* monoclinic VSiO3(001) surface [C2/c], 9.9 Å film: r²SCAN (remark: not the ground state) mean distance to the nearest neighbour 1.706 Å, distance between the film's outermost nuclei 8.443 Å, shortest distance between two atoms 1.592 Å
* ZrRuSb [F-43m], (110) surface, 19.9 Å film: r²SCAN mean distance to the nearest neighbour 2.669 Å, distance between the film's outermost nuclei 17.87 Å, shortest distance between two atoms 2.526 Å
* Sc4Zn3Si [R-3m], (10-10) surface, 5.4 Å film: r²SCAN mean distance to the nearest neighbour 2.741 Å, distance between the film's outermost nuclei 4.076 Å, shortest distance between two atoms 2.690 Å
* Mg2MnNi3 [P63/mmc], (10-10) surface, 12.7 Å film: GGA-PBEsol mean distance to the nearest neighbour 2.481 Å, distance between the film's outermost nuclei 11.24 Å, shortest distance between two atoms 2.305 Å
* monoclinic W2GeSi3(010) surface [P2_1/m], 9.1 Å film: r²SCAN mean distance to the nearest neighbour 2.523 Å, distance between the film's outermost nuclei 7.341 Å, shortest distance between two atoms 2.480 Å
* tetragonal Ti2Nb2CN3(110) surface [P4/mmm], 10.8 Å film: r²SCAN mean distance to the nearest neighbour 2.109 Å, distance between the film's outermost nuclei 8.919 Å, shortest distance between two atoms 2.021 Å
* monoclinic PtPdZn4(100) surface [C2/m], 8.1 Å film: r²SCAN mean distance to the nearest neighbour 2.616 Å, distance between the film's outermost nuclei 6.561 Å, shortest distance between two atoms 2.607 Å
* orthorhombic Ga2BAs2Sb(100) surface [Imm2], 7.8 Å film: HSE06 mean distance to the nearest neighbour 2.224 Å, distance between the film's outermost nuclei 6.289 Å, shortest distance between two atoms 2.022 Å
* orthorhombic MgZn4Se4Te(100) surface [Imm2], 8.2 Å film: HSE06 mean distance to the nearest neighbour 2.455 Å, distance between the film's outermost nuclei 7.073 Å, shortest distance between two atoms 2.406 Å
* Co2PtNi2, (10-11)-oriented slab, about 9 Å thick (on the ordered crystal's own axes), with Mn for the outermost Co: GGA-PBEsol mean distance to the nearest neighbour 2.421 Å, height between the outermost atoms 8.170 Å, distance from a replaced site to the nearest atom of the rest of the film 2.433 Å
* hexagonal TaReSi(10-10) surface [P-62m], 5.9 Å film: r²SCAN mean distance to the nearest neighbour 2.517 Å, distance between the film's outermost nuclei 4.325 Å, shortest distance between two atoms 2.351 Å
* monoclinic Li2Ba2ZrS5(010) surface [C2/m], 8.0 Å film: HSE06 mean distance to the nearest neighbour 2.474 Å, distance between the film's outermost nuclei 6.987 Å, shortest distance between two atoms 2.251 Å
* BaZnAl3 [I-4m2], (100) surface, 11.2 Å film: r²SCAN mean distance to the nearest neighbour 2.818 Å, distance between the film's outermost nuclei 9.441 Å, shortest distance between two atoms 2.592 Å
* tetragonal Pt4Ni5(100) surface [I4/mmm], 15.6 Å film: r²SCAN mean distance to the nearest neighbour 2.491 Å, distance between the film's outermost nuclei 14.40 Å, shortest distance between two atoms 2.376 Å
* rhombohedral TaSe2 (tantalum diselenide) [R-3m], nanosheet, 2 layers: r²SCAN+D3(BJ) mean distance to the nearest neighbour 2.591 Å, height between the outermost atoms 9.678 Å, mean spacing of the layers 6.412 Å
* trigonal Sc3Ru2Ir(10-10) surface [P-3m1], 3.9 Å film: r²SCAN mean distance to the nearest neighbour 2.491 Å, distance between the film's outermost nuclei 3.128 Å, shortest distance between two atoms 2.357 Å